{"compound": "β-phase Ga2O3 (C2/m) doped on Ga sites to W/(W + Ga) = 1.67 at.% (6.3×10²⁰ W atoms/cm³)", "system": "ordered array of neutral impurities, 6 nearest-neighbor O, pure host's r2SCAN lattice, local symmetry Cs, spin-orbit coupling neglected", "method": "TASK on r²SCAN geometries", "remark": "not checked against measurements", "theoretical mean energy of the second-lowest majority-spin W d level in the gap (above the valence band edge) [eV]": 3.87, "theoretical bottom of the second-lowest majority-spin W d level in the gap (above the valence band edge) [eV]": 3.86, "theoretical top of the second-lowest majority-spin W d level in the gap (above the valence band edge) [eV]": 3.88, "filling of the second-lowest majority-spin W d level in the gap [%]": 100, "share on W of the second-lowest majority-spin W d level in the gap [%]": 79}
{"compound": "W-doped β-Ga2O3 (C2/m, 4.17% of Ga sites substituted, 1.6×10²¹ cm⁻³)", "system": "ordered array of neutral impurities, 6 nearest-neighbor O, pure host's r2SCAN lattice, local symmetry Cs, spin-orbit coupling neglected", "method": "TASK on r²SCAN geometries", "remark": "not checked against measurements", "theoretical mean energy of the second-lowest majority-spin W d level in the gap (above the valence band edge) [eV]": 3.91, "theoretical bottom of the second-lowest majority-spin W d level in the gap (above the valence band edge) [eV]": 3.86, "theoretical top of the second-lowest majority-spin W d level in the gap (above the valence band edge) [eV]": 3.95, "filling of the second-lowest majority-spin W d level in the gap [%]": 100, "share on W of the second-lowest majority-spin W d level in the gap [%]": 79}